DFT results

[r2SCAN meta-GGA] ScFeAl5 in P4/mmm, Os substituting for Fe, 1 in 4: DOS within ~0.4 eV of EF = 0.387 states/eV per atom
[r2SCAN meta-GGA] (110)-oriented Li2 Na1 Sb1 surface in Fm-3m, 12.0 Å thick film: EA = 2.75 eV
[r²SCAN+D3(BJ)] (010)-oriented Cd1 Te1 surface in Pbca, 18.4 Å thick film: ionization potential (IP) = 5.60 eV [measured: Cd1 Te1 (F-43m): ionisation energy = 5.8 eV]
[HSE06 hybrid DFT] As5 Ga2 In4 P1 in Pm, neutral arsenic vacancy (site 3 of 5), 24-atom host supercell (remark: doubtful): net spin magnetic moment per cell = 0.000 μ_B, max. atomic spin moment ms = 0.000 μ_B
[evGW0@r²SCAN] Bi1 Br2 La1 O2 in P4mm: theoretical bandgap energy = 3.40 eV
[GGA-PBEsol] K2NiF4-type Ba2ZrO4, tantalum substitutional on barium, substitution level 1/10 (remark: doubtful: the moment doesn't fit the electron count, so bands are partly filled on this k-mesh): net spin magnetic moment per cell = 2.778 μ_B, max. atomic spin moment ms = 0.131 μ_B
[r2SCAN meta-GGA] (100)-oriented Ir2 Mg1 Ti2 surface in P4/mbm, 11.1 Å thick film: mean nearest-neighbour (NN) spacing = 2.607 angstrom, vertical distance between the film's topmost and bottommost nuclei = 9.667 angstrom, minimum interatomic distance = 2.482 angstrom
[PET-OMat-S (machine-learned potential)] Mg1 Pb4 S2 Se3 in R3m: bulk elastic modulus = 48 GPa
[HSE06 hybrid DFT] Ni4In2Sn5Bi in P-42m: DOS within ~0.4 eV of EF = 0.338 states/eV per atom, alloy formation enthalpy from the P42/mcm parent compounds Ni2InSn3 and Ni2InBi3 = 23.38 meV atom⁻¹
[GGA-PBEsol] (10-10)-oriented Ge1 Hf1 Pt1 surface in P-62m, 5.8 Å thick film: DOS within ~0.2 eV of EF = 0.864 states/eV per atom
[r2SCAN meta-GGA] (110)-oriented Fe1 Pt5 Zn4 surface in P4/mmm, 6.0 Å thick film: total magnetic moment per atom = 0.37 μ_B/atom
[GGA-PBEsol] Ni4 Ta3 in I4/mmm: wavenumber of the lowest-lying optical phonon at the Brillouin zone centre (negative if imaginary) = 78.34 cm^-1